DFT results

ZrNb$_5$C$_6$ (C2/m) was studied in r2SCAN, where its pressure coefficient dν/dP of the highest optical mode at Γ equals 2.79 cm⁻¹ per GPa, its mode Grüneisen parameter of the highest-frequency zone-center phonon equals 1.24, its Raman pressure coefficient ∂ω/∂p (highest-frequency Raman line) equals 2.79 cm⁻¹ per GPa, its minimum Grüneisen parameter of zone-center modes above 50 cm⁻¹ equals 1.24, its bulk modulus B under hydrostatic conditions equals 297 GPa and its maximum phonon frequency ω$_{max}$ at the Gamma point (no NAC) equals 666 cm-1. Within r2SCAN+U, La2NiTiO6 (P21/c) is found to have a compression modulus of 168 GPa. gallium sesquitelluride (Cc) was studied in r2SCAN+rVV10, where its minimum anti-site pair energy equals 2.25 eV. Within HSE06, ScGeTe$_3$ (R$\bar{3}$) is found to have a theoretical electronic band gap of 1.1 eV. Within r2SCAN, the (10-12) surface of ZrTiAl (P63/mmc) is found to have a workfunction of 3.9 eV. Within r2SCAN, Zn2GaPN4 (Pmn21) is found to have a modulus of elasticity in shear of 107 GPa and an E of 272 GPa. Sc$_2$Co$_5$B$_4$ (Fmmm) was studied in r2SCAN, where its modulus of elasticity in shear equals 121 GPa and its E equals 306 GPa. Within the study of adsorption in HSE06 (starting from r2SCAN's structures), the YWB$_4$(211) surface (Pbam) is found to have an energy of oxygen adsorption with the Heyd–Scuseria–Ernzerhof (HSE06) functional of -2.28 eV, an energy of sulfur adsorption with the Heyd–Scuseria–Ernzerhof (HSE06) functional of -2.71 eV and a HSE06 adsorption energy difference ΔE_O* − ΔE_S* of 0.43 eV. Sr$_2$Zn$_3$As$_2$O$_2$ (I4/mmm) was studied in r2SCAN, where its theoretical electronic band gap equals 1.1 eV. Fe$_4$AlGe (C2/m) was studied in r2SCAN+rVV10, where its theoretical electronic band gap equals 0.0 eV. calcium bismuth tantalate (Cmc2$_1$) was studied in HSEsol, where its total magnetic moment per atom equals 0.0 μB/atom. Within the study of adsorption in HSE06 (starting from r2SCAN's structures), the (0001) surface of Li2Cd3O4 (R-3m) (remark: at this coverage) is found to have an energy of hydrogen adsorption with the Heyd–Scuseria–Ernzerhof (HSE06) functional of 0.13 eV. Within r2SCAN+rVV10, ordered Sr$_{0.8}$Ca$_{0.2}$O (R$\bar{3}$m) is found to have a compression modulus of 100 GPa. Within r2SCAN, PbGa$_4$O$_7$ (Pmn2$_1$) is found to have a surface oxygen vacancy formation energy of 2.51 eV. ZnWO4 (P2/c) was studied in r2SCAN+U+rVV10, where its modulus of elasticity in shear equals 61 GPa and its E equals 165 GPa. the ordered AgIn$_{0.5}$Ga$_{0.5}$TeSe(011) surface (C2) was studied in r2SCAN+rVV10, where its E$_{surf}$ equals 0.4 J m⁻².